First-principles data

| crystal | space group | case | method | remark | result |
|---|---|---|---|---|---|
| NiGaP | No. 216 | - | BLYP | - | enthalpy of formation -0.17 eV/atom |
| MgTiZnPt | No. 216 | - | HSE06 | - | density of states within about 0.2 eV of the Fermi energy 0.380 states/eV per atom; average electron speed at the Fermi level 3.456 10⁵ m/s |
| Ti$_{4}$BO | No. 10 | - | r2SCAN | without LO-TO splitting | top zone-centre optical mode 675 1/cm |
| Pb3O4 | Pbam | +0.75% biaxial strain in the (100) plane | r2SCAN | - | calculated direct band gap 1.875 eV |
| In$_{3}$Al$_{2}$NP$_{4}$ | No. 44 | - | HSEsol | - | calculated direct band gap 0.823 eV |
| Mg$_{2}$CdZnSe$_{4}$ | No. 121 | - | r2SCAN | - | orientationally averaged electronic relative permittivity ε$_{r}$,∞ 5.218; n$_{avg}$ (long-wavelength limit, mean over directions) 2.284; refractive index difference n$_{e}$ − n$_{o}$ -0.035 |
| beta-cobalt pyroarsenate | No. 12 | under an applied pressure of 10 GPa | PBEsol | - | net magnetization 0.55 Bohr magnetons per atom |
| Na$_{6}$Ga$_{2}$As$_{3}$P | No. 8 | lattice parameters set to Na$_{6}$Al$_{2}$As$_{3}$P values | PBEsol | doubtful | low-frequency dielectric constant 19.7 |